With HSE06, we obtain for Ta<sub>i</sub> in B<sub>4</sub>C (space group Cm) (remark: a lower state may be missing; a further charge may be stable; this method missed its lab check) a highest stable defect charge state of 3 e and a lowest stable defect charge state of -3 e.
Calculations on I<sub>As</sub> in ZB InAs with HSE06 (remark: a further charge may be stable; this method missed its lab check) yield a highest stable defect charge state of 2 e and a lowest stable defect charge state of 0.00 e.
Calculations on B<sub>i</sub> in CuAu-ordered Ga<sub>0.5</sub>Al<sub>0.5</sub>As (alloy with an ordered atomic arrangement) with DD-RSH-CAM (remark: a lower state may be missing; a charge may not be stable; a further charge may be stable; this method missed its lab check) yield a highest stable defect charge state of 3 e and a lowest stable defect charge state of -2 e.
With r²SCAN+rVV10 with HSE06 band edges, we obtain for Fe<sub>i</sub> in 2H-WSe<sub>2</sub> (remark: a lower state may be missing) a highest stable defect charge state of 1 e and a lowest stable defect charge state of -1 e.